Relaxed structures from a DFT study of interstitial Pd in Ge4Se3S (P-1)

They can include metastable forms and reference structures, such as a clean host or a free molecule. Learned potentials proposed many of the starting structures, and made any amorphous part.

A periodic cell (Ge72PdS18Se54, charge +1, atomic moments summing to 0.7 μB), relaxed in r2SCAN+rVV10:
145
Lattice="7.2487 8.5952 -10.8559 7.1351 8.7137 10.8612 10.3895 -8.62 10.8881" pbc="T T T"
S 5.498 6.391 -7.013
Se 7.838 9.313 -6.963
Ge 7.881 6.766 -6.665
Ge 10.381 9.674 -6.68
Ge 7.564 4.63 -4.07
Ge 13.416 4.632 -4.066
Ge 10.005 7.587 -4.075
Ge 12.335 10.401 -4.074
Se 4.311 5.029 -3.895
Se 10.094 5.038 -3.793
S 12.389 7.976 -3.762
Se 4.683 2.177 -1.597
Se 10.585 2.173 -1.567
Se 7.107 5.078 -1.587
Se 13.022 5.085 -1.57
Se 9.474 7.943 -1.584
Se 11.911 10.841 -1.579
Ge 2.154 1.878 -1.462
Ge 8.054 1.849 -1.368
Ge 13.954 1.85 -1.374
Ge 4.568 4.711 -1.359
Ge 6.944 7.613 -1.392
Ge 12.815 7.63 -1.397
Ge 11.758 13.386 -1.377
Ge 10.506 4.71 -1.291
Ge 9.397 10.473 -1.299
Ge 6.057 1.045 1.385
Ge 11.943 1.039 1.406
Ge 17.823 0.993 1.422
Ge 10.82 6.837 1.39
Ge 15.618 12.608 1.393
Ge 8.498 3.916 1.467
Ge 14.404 3.901 1.513
Ge 13.259 9.696 1.496
Se 3.545 0.67 1.674
Se 9.427 0.687 1.684
Se 15.307 0.666 1.702
Se 5.975 3.58 1.678
Se 11.885 3.579 1.697
Se 8.318 6.457 1.676
Ge 16.545 6.953 1.709
Se 10.735 9.368 1.692
Se 13.112 12.237 1.683
Se 15.538 15.132 1.697
Se 17.791 3.539 1.793
Se 14.151 6.463 1.755
Se 16.601 9.397 1.765
S 4.122 -2.234 3.842
S 9.98 -2.214 3.848
S 8.938 3.556 3.839
S 7.825 9.321 3.844
Se 6.454 0.712 3.888
Se 12.335 0.707 3.917
S 3.104 3.507 3.897
S 14.816 3.529 3.885
Se 5.362 6.475 3.881
Se 11.208 6.487 3.91
S 13.668 9.359 3.888
Se 10.202 12.219 3.897
Se 16.034 12.28 3.911
Se 17.106 6.481 4.067
Ge 6.504 -1.843 4.179
Ge 12.351 -1.83 4.199
Ge 8.982 1.132 4.171
Ge 14.871 1.094 4.197
Ge 5.487 3.918 4.179
Ge 11.313 3.934 4.191
Ge 7.882 6.896 4.176
Ge 10.214 9.649 4.191
Ge 12.738 12.684 4.186
Ge 18.568 12.656 4.191
Ge 17.177 3.899 4.28
Ge 13.696 6.942 4.283
Ge 19.656 6.898 4.283
Ge 16.042 9.755 4.282
Ge 12.271 -4.171 6.324
Ge 8.6 -0.96 6.763
Ge 14.548 -1.031 6.783
Ge 10.948 1.817 6.798
Ge 16.851 1.795 6.824
Ge 13.442 4.744 6.814
Ge 19.327 4.748 6.832
Ge 7.572 4.775 6.783
Ge 9.883 7.555 6.8
Ge 15.755 7.569 6.847
Ge 21.637 7.556 6.832
Ge 12.367 10.533 6.789
Ge 18.252 10.534 6.814
Se 8.691 -3.519 7.002
Se 7.615 2.224 7.045
S 8.916 10.799 6.991
S 10.982 -0.605 7.054
S 16.923 -0.629 7.121
Se 13.49 2.189 7.071
Se 19.378 2.196 7.091
S 9.957 5.128 7.118
S 21.711 5.133 7.145
Se 12.41 7.977 7.073
Se 18.289 7.981 7.104
S 14.752 10.913 7.118
S 20.641 10.913 7.125
S 15.824 5.138 7.154
Se 11.745 -3.616 8.941
Se 9.247 -6.446 9.271
Se 14.02 -0.704 9.283
Se 8.074 -0.628 9.255
Se 10.525 2.215 9.295
Se 16.41 2.228 9.311
Se 7.03 5.123 9.274
Se 12.905 5.093 9.294
Se 18.786 5.106 9.314
Se 9.451 8.02 9.28
Se 15.329 8.013 9.328
Se 21.217 8.014 9.317
Ge 9.176 -3.917 9.447
Ge 11.491 -1.043 9.399
Ge 8.003 1.892 9.542
Ge 10.377 4.764 9.488
Ge 16.256 4.772 9.522
Ge 13.901 1.836 9.567
Ge 12.817 7.627 9.583
Ge 18.705 7.645 9.603
Ge 6.947 7.659 9.553
Pd 10.724 -2.808 11.108
Ge 15.382 -1.794 12.264
Ge 14.272 3.976 12.263
Ge 20.112 4.006 12.257
Ge 10.818 6.84 12.334
Ge 16.691 6.855 12.331
Ge 13.078 -4.779 12.436
Ge 11.917 1.034 12.378
Ge 17.788 1.063 12.36
Ge 22.582 6.831 12.366
Se 11.764 3.572 12.549
Se 12.863 -2.23 12.636
Se 15.257 0.735 12.57
Se 17.626 3.614 12.557
Se 14.167 6.511 12.552
Se 20.048 6.519 12.584
S 12.355 0.705 14.748
Se 14.669 3.642 14.776
Ge 17.175 4.082 15.036
Ge 14.751 1.086 15.065
Ge 16.895 1.898 17.626
Se 16.913 -0.643 17.932

A periodic cell (Ge32PdS8Se24, charge +2), relaxed in r2SCAN+rVV10 with forces of up to 0.15 eV/Å left:
65
Lattice="-11.7588 0.0165 -0.0215 3.5389 -2.9523 -10.8487 -3.7098 -11.5476 0.0072" pbc="T T T"
Pd 0.103 -8.679 -10.656
Ge -11.78 -13.424 -9.648
Ge -5.869 -13.42 -9.575
Ge -6.933 -7.605 -9.6
Ge -4.565 -4.742 -9.497
Ge -9.203 -10.603 -9.374
Ge -3.355 -10.579 -9.428
Ge 1.379 -4.867 -9.402
Se -8.379 -13.763 -9.258
Se -7.082 -5.088 -9.255
Se -2.504 -13.876 -9.227
Se -5.87 -10.892 -9.242
Se -9.411 -8.056 -9.173
Se -3.592 -8.028 -9.162
Ge -1.255 -7.523 -9.151
Se -1.195 -5.126 -9.164
Se 0.008 -10.861 -9.137
S -2.946 -10.968 -7.058
Se -6.548 -7.963 -7.064
S -9.938 -5.143 -7.053
S -4.143 -5.075 -7.076
Se -7.609 -2.152 -7.137
S -8.772 -10.928 -7.032
Se -1.761 -2.192 -7.042
Se -0.589 -8.024 -6.838
Ge -7.551 -4.686 -6.756
Ge -8.789 -13.348 -6.746
Ge -6.398 -10.514 -6.732
Ge -9.752 -7.531 -6.651
Ge -1.785 -4.687 -6.654
Ge 0.779 -1.84 -6.718
Ge -12.357 -10.612 -6.621
Ge -4.112 -7.451 -6.601
Ge -1.841 -7.127 -4.551
Ge -4.345 -9.763 -4.152
Ge 0.399 -3.979 -4.164
Ge -5.538 -3.917 -4.167
Ge -10.244 -9.688 -4.098
Ge -7.956 -6.898 -4.116
Ge -9.06 -1.112 -4.134
Ge -3.165 -1.133 -4.135
Se -10.247 -12.231 -3.859
S -1.936 -9.477 -3.862
Se -11.189 -6.496 -3.873
Se -5.407 -6.469 -3.928
Se -4.348 -12.295 -3.836
S -7.858 -9.308 -3.784
S -3.142 -3.562 -3.794
S -9 -3.537 -3.848
Se -2.352 -6.602 -1.892
Se -6.047 -3.546 -1.684
Se -3.592 -0.7 -1.656
Se -4.876 -9.362 -1.645
Se -10.769 -9.34 -1.622
Se -8.327 -6.417 -1.634
Ge -2.572 -4.119 -1.555
Se -11.909 -3.581 -1.643
Se -9.478 -0.686 -1.643
Ge -13.301 -9.668 -1.463
Ge -5.012 -6.853 -1.454
Ge -8.547 -3.876 -1.476
Ge -7.41 -9.707 -1.419
Ge -6.11 -1.029 -1.383
Ge -10.86 -6.817 -1.336
Ge -0.23 -1.044 -1.34

A periodic cell (Ge32PdS8Se24, charge +2), relaxed in r2SCAN+rVV10 with forces of up to 0.18 eV/Å left:
65
Lattice="-11.7588 0.0165 -0.0215 3.5389 -2.9523 -10.8487 -3.7098 -11.5476 0.0072" pbc="T T T"
Ge -11.753 -13.48 -9.683
Ge -9.309 -10.565 -9.554
Ge -6.94 -7.673 -9.579
Ge -1.134 -7.695 -9.627
Ge -5.824 -13.375 -9.513
Ge -3.54 -10.508 -9.538
Ge 1.442 -4.869 -9.451
Se -0.091 -10.938 -9.428
Ge -4.485 -4.794 -9.436
Se -8.299 -13.809 -9.262
Se -9.453 -8.055 -9.278
Se -2.448 -13.876 -9.222
Se -3.622 -8.006 -9.209
Se -1.111 -5.174 -9.21
Se -7.005 -5.135 -9.247
Se -6.016 -10.874 -9.143
Se -7.529 -2.262 -7.169
S -8.954 -10.979 -7.131
S -2.977 -10.93 -7.131
Ge -0.727 -10.446 -7.123
Se -0.667 -8.023 -7.092
S -9.911 -5.24 -7.087
S -4.069 -5.088 -7.058
Se -6.577 -7.941 -7.039
Se -1.657 -2.182 -7.016
Ge -9.853 -7.65 -6.779
Ge -5.04 -1.852 -6.801
Ge -2.833 -13.361 -6.731
Ge -4.054 -7.517 -6.66
Ge -7.526 -4.823 -6.75
Ge -1.704 -4.698 -6.65
Ge -6.561 -10.47 -6.63
Pd -11.056 -11.528 -5.653
Ge -4.37 -9.729 -4.151
Ge -7.954 -6.931 -4.17
Ge -2.079 -6.907 -4.121
Ge -11.318 -3.948 -4.149
Ge -5.472 -3.884 -4.123
Ge -3.16 -1.13 -4.123
Ge -10.233 -9.766 -4.026
Ge -8.887 -1.163 -4.032
Se -5.447 -6.479 -3.891
Se -4.283 -12.263 -3.848
S -7.871 -9.361 -3.828
S -2.013 -9.304 -3.778
Se -11.315 -6.496 -3.848
S -8.918 -3.547 -3.814
S -3.074 -3.543 -3.839
Se -10.043 -12.361 -3.523
Se -4.932 -9.335 -1.692
Se -8.383 -6.453 -1.661
Se -2.53 -6.423 -1.658
Se -11.859 -3.559 -1.681
Se -10.807 -9.343 -1.612
Se -5.929 -3.669 -1.582
Se -3.425 -0.703 -1.571
Se -9.419 -0.644 -1.647
Ge -2.629 -3.893 -1.466
Ge -13.327 -9.66 -1.437
Ge -7.421 -9.714 -1.43
Ge -5.04 -6.796 -1.397
Ge -8.473 -3.918 -1.407
Ge -0.184 -1.047 -1.366
Ge -10.884 -6.806 -1.349
Ge -5.767 -1.264 -0.737

A periodic cell (Ge32PdS8Se24), relaxed in r2SCAN+rVV10:
65
Lattice="-11.7588 0.0165 -0.0215 3.5389 -2.9523 -10.8487 -3.7098 -11.5476 0.0072" pbc="T T T"
Ge -7.022 -7.607 -9.651
Ge -5.882 -13.433 -9.55
Ge -9.372 -10.516 -9.556
Ge -1.116 -7.651 -9.597
Ge -11.74 -13.407 -9.546
Ge -3.442 -10.564 -9.468
Ge -4.519 -4.802 -9.457
Ge 1.34 -4.775 -9.494
Se -9.521 -7.982 -9.312
Se -8.374 -13.827 -9.208
Se -2.485 -13.796 -9.216
Se -5.939 -10.925 -9.241
Se -0.103 -10.898 -9.206
Se -3.592 -8.031 -9.239
Se -7.049 -5.097 -9.227
Se -1.173 -5.13 -9.242
S -8.833 -10.98 -7.191
Se -6.437 -7.992 -7.157
S -2.993 -10.919 -7.066
Se -0.737 -7.978 -7.061
S -9.991 -5.071 -7.121
S -4.042 -5.146 -7.07
Se -7.608 -2.216 -7.032
Se -1.722 -2.212 -7.03
Ge -10.045 -7.455 -6.842
Ge -2.934 -13.324 -6.691
Ge -6.422 -10.547 -6.739
Ge -0.617 -10.526 -6.713
Ge -3.944 -7.55 -6.73
Ge -7.59 -4.753 -6.737
Ge -1.664 -4.751 -6.742
Ge -5.089 -1.821 -6.724
Pd -8.478 -8.945 -5.851
Ge -2.026 -6.937 -4.156
Ge -11.303 -3.955 -4.159
Ge -4.384 -9.735 -4.106
Ge -5.458 -3.973 -4.128
Ge -8.975 -1.133 -4.134
Ge -3.117 -1.148 -4.124
Ge -10.265 -9.685 -4.042
Ge -7.985 -6.928 -4.03
Se -11.257 -6.508 -3.861
Se -5.423 -6.522 -3.859
Se -10.164 -12.255 -3.831
Se -4.299 -12.282 -3.833
S -1.994 -9.341 -3.787
S -3.072 -3.565 -3.794
S -8.935 -3.547 -3.781
S -7.905 -9.283 -3.461
Se -2.48 -6.461 -1.663
Se -11.851 -3.57 -1.672
Se -4.831 -9.376 -1.59
Se -5.987 -3.578 -1.637
Se -3.514 -0.732 -1.598
Se -9.419 -0.637 -1.64
Se -10.829 -9.295 -1.509
Se -8.403 -6.375 -1.497
Ge -13.325 -9.647 -1.396
Ge -4.979 -6.836 -1.363
Ge -8.516 -3.861 -1.376
Ge -2.613 -3.927 -1.414
Ge -10.896 -6.77 -1.298
Ge -6.032 -1.053 -1.338
Ge -0.152 -1.058 -1.336
Ge -7.283 -9.796 -1.104

A periodic cell (Ge32PdS8Se24), relaxed in r2SCAN+rVV10 with forces of up to 0.18 eV/Å left:
65
Lattice="-11.7588 0.0165 -0.0215 3.5389 -2.9523 -10.8487 -3.7098 -11.5476 0.0072" pbc="T T T"
Pd -0.798 -3.114 -10.498
Ge -11.722 -13.454 -9.589
Ge -6.15 -13.223 -9.626
Ge -6.935 -7.655 -9.588
Ge -9.317 -10.574 -9.487
Ge -1.057 -7.74 -9.534
Ge -3.467 -10.616 -9.413
Ge 1.407 -4.868 -9.388
Ge -4.48 -4.753 -9.443
Se -0.076 -10.945 -9.261
Se -9.436 -8.037 -9.286
Se -6.994 -5.124 -9.254
Se -3.561 -8.081 -9.222
Se -2.441 -13.881 -9.098
Se -8.497 -13.78 -9.144
Se -6.019 -10.8 -9.142
Se -1.093 -5.236 -9.053
S -2.988 -10.942 -7.05
S -8.961 -10.844 -7.075
S -4.076 -5.149 -7.056
Se -7.682 -2.218 -7.06
Se -0.599 -8.059 -7.043
Se -6.531 -7.932 -7.049
S -9.876 -5.206 -7.041
Se -1.755 -2.213 -6.996
Ge -12.34 -10.572 -6.774
Ge -9.831 -7.617 -6.768
Ge -4.001 -7.557 -6.709
Ge -7.514 -4.775 -6.738
Ge -2.949 -13.339 -6.59
Ge -8.951 -13.224 -6.555
Ge -6.605 -10.438 -6.619
Ge -1.722 -4.731 -6.562
Ge -2.925 -1.345 -4.645
Ge -10.267 -9.718 -4.21
Ge -7.937 -6.927 -4.214
Ge -5.425 -4.012 -4.161
Ge -9.024 -1.133 -4.183
Ge -4.348 -9.748 -4.125
Ge -2.028 -6.945 -4.138
Ge -11.29 -3.975 -4.148
Se -10.207 -12.266 -4.005
S -7.903 -9.325 -3.971
Se -4.219 -12.3 -3.914
Se -5.402 -6.552 -3.868
Se -11.269 -6.517 -3.851
S -3.013 -3.697 -3.924
S -1.968 -9.351 -3.795
S -8.92 -3.551 -3.818
Se -3.515 -0.722 -2.031
Se -8.334 -6.475 -1.681
Se -2.483 -6.456 -1.654
Se -11.848 -3.569 -1.679
Se -5.903 -3.622 -1.663
Se -9.431 -0.674 -1.668
Se -10.737 -9.383 -1.632
Se -4.874 -9.409 -1.637
Ge -7.422 -9.806 -1.502
Ge -8.433 -3.943 -1.451
Ge -2.62 -3.897 -1.507
Ge -13.281 -9.699 -1.437
Ge -4.98 -6.868 -1.354
Ge -10.825 -6.837 -1.352
Ge -5.992 -1.071 -1.431
Ge -0.203 -1.055 -1.386

A periodic cell (Ge32PdS8Se24), relaxed in r2SCAN+rVV10:
65
Lattice="-11.7588 0.0165 -0.0215 3.5389 -2.9523 -10.8487 -3.7098 -11.5476 0.0072" pbc="T T T"
Ge -5.95 -13.354 -9.789
Ge -11.76 -13.462 -9.503
Ge -3.425 -10.504 -9.458
Ge -6.907 -7.675 -9.52
Ge -1.062 -7.601 -9.522
Ge -9.273 -10.628 -9.409
Ge -4.482 -4.803 -9.44
Ge 1.391 -4.811 -9.4
Se -8.421 -13.807 -9.316
Se -5.969 -10.805 -9.335
Se -2.502 -13.841 -9.2
Se -0.049 -10.945 -9.199
Se -9.412 -8.09 -9.24
Se -3.565 -7.966 -9.24
Se -6.998 -5.136 -9.25
Se -1.129 -5.08 -9.15
Se -5.586 -13.39 -7.259
S -8.798 -10.996 -7.051
S -2.996 -10.807 -7.087
S -9.866 -5.207 -7.063
S -4.052 -5.13 -7.051
Se -6.528 -7.967 -7.029
Se -0.591 -8.001 -7.014
Se -7.58 -2.25 -7.019
Ge -6.395 -10.629 -6.78
Ge -9.81 -7.609 -6.758
Ge -7.487 -4.796 -6.764
Ge -4.996 -1.864 -6.79
Ge -2.998 -13.285 -6.725
Ge -0.626 -10.537 -6.74
Ge -4.048 -7.55 -6.727
Ge -1.643 -5.096 -6.63
Pd -1.047 -3.125 -5.355
Ge -10.187 -9.777 -4.178
Ge -7.862 -6.961 -4.186
Ge -8.993 -1.198 -4.247
Ge -4.384 -9.707 -4.099
Ge -2.013 -6.939 -4.113
Ge -5.423 -3.967 -4.14
Ge -3.179 -1.103 -4.068
Ge -11.206 -4.121 -3.952
Se -10.181 -12.313 -3.854
Se -4.362 -12.262 -3.767
S -7.817 -9.37 -3.789
S -1.991 -9.342 -3.786
Se -11.229 -6.59 -3.795
Se -5.35 -6.515 -3.836
S -8.903 -3.609 -3.788
S -3.054 -3.512 -3.722
Se -10.751 -9.409 -1.666
Se -8.297 -6.483 -1.66
Se -9.429 -0.684 -1.711
Se -4.88 -9.341 -1.597
Se -2.445 -6.449 -1.613
Se -11.8 -3.602 -1.552
Se -5.931 -3.594 -1.639
Se -3.582 -0.654 -1.587
Ge -13.285 -9.715 -1.429
Ge -7.404 -9.664 -1.394
Ge -8.431 -3.962 -1.378
Ge -10.78 -6.897 -1.267
Ge -4.951 -6.811 -1.313
Ge -2.565 -3.935 -1.327
Ge -6.078 -1.061 -1.34
Ge -0.132 -1.065 -1.279

A periodic cell (Ge32PdS8Se24, charge +1, atomic moments summing to 0.7 μB), relaxed in r2SCAN+rVV10:
65
Lattice="-11.7588 0.0165 -0.0215 3.5389 -2.9523 -10.8487 -3.7098 -11.5476 0.0072" pbc="T T T"
Ge -11.732 -13.441 -9.508
Ge -5.858 -13.425 -9.522
Ge -6.953 -7.662 -9.515
Ge -9.293 -10.587 -9.424
Ge -3.445 -10.478 -9.356
Ge -1.11 -7.656 -9.409
Ge -4.514 -4.82 -9.399
Ge 1.33 -4.796 -9.435
Se -8.357 -13.806 -9.232
Se -2.479 -13.807 -9.198
Se -5.954 -10.882 -9.238
Se -0.037 -10.94 -9.177
Se -9.477 -8.052 -9.246
Se -7.047 -5.133 -9.244
Se -1.203 -5.119 -9.223
Se -3.686 -7.95 -8.919
S -8.849 -10.931 -7.051
S -9.968 -5.159 -7.089
S -2.931 -10.95 -7
Se -6.632 -7.978 -6.984
S -4.121 -5.031 -6.988
Se -7.604 -2.23 -7.026
Se -1.729 -2.186 -7.021
Se -0.64 -8.028 -6.915
Ge -9.871 -7.574 -6.758
Ge -7.585 -4.768 -6.768
Ge -2.908 -13.356 -6.7
Ge -8.79 -13.346 -6.743
Ge -12.306 -10.565 -6.705
Ge -6.477 -10.521 -6.733
Ge -1.714 -4.72 -6.723
Ge -4.195 -7.386 -6.319
Ge -1.916 -7.024 -4.28
Ge -8.003 -6.943 -4.258
Ge -6.837 -12.655 -4.152
Ge -4.261 -9.817 -4.233
Ge -5.453 -3.866 -4.245
Ge -12.745 -12.653 -4.145
Ge -10.266 -9.728 -4.139
Ge 0.36 -3.963 -4.14
Se -5.445 -6.454 -3.993
S -9.027 -3.521 -3.852
Se -10.211 -12.258 -3.812
Se -4.298 -12.315 -3.829
S -1.906 -9.404 -3.801
S -7.872 -9.325 -3.824
Se -11.23 -6.49 -3.834
S -3.096 -3.519 -3.806
Se -4.848 -9.409 -1.721
Se -2.408 -6.462 -1.723
Se -8.396 -6.386 -1.732
Se -11.922 -3.576 -1.65
Se -6.064 -3.537 -1.745
Se -10.748 -9.354 -1.632
Ge -4.772 -6.98 -1.644
Se -9.448 -0.689 -1.636
Se -3.571 -0.619 -1.646
Ge -7.412 -9.629 -1.454
Ge -8.594 -3.844 -1.502
Ge -13.264 -9.706 -1.405
Ge -2.678 -3.92 -1.432
Ge -10.872 -6.836 -1.299
Ge -0.192 -1.066 -1.301
Ge -6.071 -0.988 -1.312
Pd -6.223 -5.771 -0.255

A periodic cell (Ge32PdS8Se24, charge +2), relaxed in HSE06:
65
Lattice="-11.7588 0.0165 -0.0215 3.5389 -2.9523 -10.8487 -3.7098 -11.5476 0.0072" pbc="T T T"
Ge -5.903 -13.43 -9.594
Ge -4.635 -4.754 -9.563
Ge -11.7 -13.474 -9.537
Ge -3.413 -10.605 -9.45
Ge -6.9 -7.677 -9.515
Ge -1.058 -7.721 -9.491
Ge -9.238 -10.585 -9.427
Ge 1.364 -4.809 -9.42
Se -8.409 -13.751 -9.292
Se -7.119 -5.155 -9.266
Se -2.459 -13.824 -9.241
Se -0.008 -10.968 -9.238
Se -5.925 -10.925 -9.2
Se -9.379 -8.04 -9.239
Se -1.205 -5.168 -9.205
Se -3.542 -8.067 -9.145
S -2.911 -10.985 -7.092
S -8.889 -10.906 -7.068
S -9.98 -5.17 -7.101
S -4.324 -4.715 -7.134
Se -6.457 -8.055 -6.976
Se -0.556 -8.083 -7.039
Ge -1.985 -4.621 -6.967
Se -7.61 -2.244 -7.034
Se -1.709 -2.213 -7.035
Ge -12.265 -10.588 -6.789
Ge -9.843 -7.583 -6.783
Ge -7.585 -4.776 -6.767
Ge 0.855 -1.847 -6.764
Ge -8.796 -13.366 -6.74
Ge -6.537 -10.587 -6.697
Ge -3.946 -8.087 -6.645
Pd -3.318 -5.979 -5.417
Ge -7.791 -7.042 -4.325
Ge -10.161 -9.793 -4.181
Ge -8.979 -1.185 -4.202
Ge -6.865 -12.633 -4.087
Ge -4.343 -9.703 -4.068
Ge 0.394 -3.955 -4.133
Ge -5.52 -3.869 -4.04
Se -10.164 -12.328 -3.853
Se -4.313 -12.218 -3.84
S -7.765 -9.423 -3.826
Ge -1.872 -7.009 -3.809
Se -11.246 -6.522 -3.834
Se -5.284 -6.441 -3.782
S -8.989 -3.587 -3.844
S -1.939 -9.309 -3.726
S -3.137 -3.496 -3.721
Se -8.257 -6.493 -1.776
Se -10.675 -9.402 -1.669
Se -11.884 -3.549 -1.686
Se -9.424 -0.699 -1.688
Se -4.866 -9.372 -1.613
Se -6.045 -3.584 -1.586
Se -3.581 -0.672 -1.596
Se -2.429 -6.426 -1.508
Ge -8.553 -3.983 -1.478
Ge -7.409 -9.683 -1.427
Ge -2.624 -3.84 -1.379
Ge -13.184 -9.741 -1.333
Ge -10.712 -6.894 -1.315
Ge -6.094 -1.039 -1.35
Ge -0.173 -1.039 -1.344
Ge -4.916 -6.878 -1.242

A periodic cell (Ge32PdS8Se24, charge +1, net moment 1 μB), relaxed in HSE06:
65
Lattice="-11.7588 0.0165 -0.0215 3.5389 -2.9523 -10.8487 -3.7098 -11.5476 0.0072" pbc="T T T"
Pd 0.172 -8.718 -10.593
Ge -11.74 -13.479 -9.555
Ge -6.943 -7.63 -9.57
Ge -5.865 -13.419 -9.545
Ge -4.553 -4.761 -9.466
Ge -9.222 -10.622 -9.371
Ge -3.378 -10.564 -9.421
Ge 1.359 -4.853 -9.395
Se -2.482 -13.868 -9.204
Se -8.366 -13.78 -9.235
Se -5.892 -10.892 -9.223
Ge -1.284 -7.509 -9.187
Se -7.068 -5.111 -9.243
Se 0.01 -10.951 -9.1
Se -9.411 -8.082 -9.133
Se -3.643 -8.021 -9.125
Se -1.207 -5.084 -9.122
S -2.958 -10.976 -7.056
S -9.935 -5.151 -7.056
S -4.156 -5.086 -7.057
Se -7.603 -2.212 -7.062
S -8.784 -10.955 -7.03
Se -6.586 -7.976 -7.041
Se -1.76 -2.172 -7.024
Se -0.614 -8.031 -6.85
Ge -8.78 -13.364 -6.726
Ge -6.421 -10.525 -6.723
Ge -7.547 -4.742 -6.742
Ge 0.781 -1.832 -6.707
Ge -12.366 -10.605 -6.637
Ge -9.813 -7.525 -6.621
Ge -4.144 -7.463 -6.587
Ge -1.806 -4.669 -6.629
Ge -1.848 -7.109 -4.504
Ge -5.497 -3.914 -4.163
Ge -4.321 -9.782 -4.127
Ge -10.221 -9.711 -4.095
Ge -7.936 -6.906 -4.11
Ge -11.319 -3.961 -4.139
Ge -9.015 -1.133 -4.124
Ge -3.135 -1.136 -4.148
S -1.919 -9.462 -3.858
Se -11.169 -6.506 -3.891
Se -5.409 -6.471 -3.94
Se -10.201 -12.251 -3.85
Se -4.312 -12.314 -3.832
S -7.844 -9.313 -3.774
S -8.956 -3.543 -3.814
S -3.115 -3.538 -3.849
Se -2.363 -6.545 -1.91
Se -6.017 -3.555 -1.684
Se -3.567 -0.689 -1.657
Se -4.843 -9.383 -1.64
Se -10.757 -9.349 -1.627
Se -8.332 -6.429 -1.629
Se -11.85 -3.597 -1.646
Se -9.448 -0.673 -1.641
Ge -13.287 -9.663 -1.476
Ge -4.928 -6.853 -1.47
Ge -2.592 -4.018 -1.517
Ge -8.515 -3.895 -1.452
Ge -7.377 -9.705 -1.42
Ge -10.85 -6.821 -1.363
Ge -6.073 -1.041 -1.374
Ge -0.186 -1.072 -1.337

A periodic cell (Ge32PdS8Se24), relaxed in HSE06:
65
Lattice="-11.7588 0.0165 -0.0215 3.5389 -2.9523 -10.8487 -3.7098 -11.5476 0.0072" pbc="T T T"
Ge -11.751 -13.425 -9.505
Ge -5.883 -13.416 -9.533
Ge -6.903 -7.719 -9.501
Ge -1.053 -7.664 -9.532
Ge -9.363 -10.607 -9.408
Ge -3.509 -10.515 -9.444
Se -3.578 -7.943 -9.353
Ge -4.461 -4.798 -9.401
Ge 1.372 -4.79 -9.433
Se -8.363 -13.792 -9.25
Se -6.065 -10.891 -9.335
Se -2.477 -13.801 -9.162
Se -9.417 -8.052 -9.246
Se -6.988 -5.183 -9.248
Se -1.133 -5.139 -9.211
Se -0.172 -10.939 -9.136
S -8.904 -10.937 -7.088
S -3.583 -10.451 -7.101
S -9.896 -5.167 -7.104
S -4.084 -5.127 -7.075
Se -6.434 -8.064 -7.012
Se -0.614 -8.046 -7.023
Se -7.571 -2.278 -7.038
Se -1.708 -2.216 -7.025
Ge -8.777 -13.308 -6.776
Ge -6.254 -10.607 -6.802
Ge -3.9 -7.72 -6.82
Ge -9.87 -7.57 -6.778
Ge -7.502 -4.802 -6.784
Ge -11.977 -10.545 -6.657
Ge -1.756 -4.754 -6.736
Ge 0.837 -2.168 -6.655
Pd -2.267 -11.552 -5.577
Ge -10.197 -9.732 -4.193
Ge -7.86 -6.965 -4.205
Ge -5.391 -3.998 -4.194
Ge -3.1 -1.193 -4.202
Ge -2.06 -6.908 -4.146
Ge 0.401 -3.947 -4.108
Ge -4.471 -9.683 -4.017
Ge -8.897 -1.189 -4.012
Se -10.171 -12.275 -3.855
Se -11.288 -6.467 -3.879
Se -4.323 -12.236 -3.756
S -7.828 -9.355 -3.793
S -2.064 -9.33 -3.76
Se -5.356 -6.527 -3.829
S -3.021 -3.596 -3.811
S -8.959 -3.527 -3.808
Se -10.795 -9.341 -1.711
Se -8.356 -6.455 -1.709
Se -5.943 -3.601 -1.7
Se -3.547 -0.693 -1.678
Se -2.48 -6.451 -1.624
Se -11.851 -3.57 -1.638
Se -9.424 -0.656 -1.629
Se -4.942 -9.334 -1.55
Ge -7.463 -9.71 -1.414
Ge -13.292 -9.648 -1.429
Ge -10.86 -6.816 -1.383
Ge -8.451 -3.942 -1.412
Ge -2.619 -3.924 -1.425
Ge -4.986 -6.789 -1.311
Ge -6.016 -1.094 -1.321
Ge -0.164 -1.079 -1.264
